First-principles data

With r2SCAN, we obtain for Al₄C₁₁Nb₄Si₄ (space group P3m1) an E_form of -0.34 eV atom⁻¹.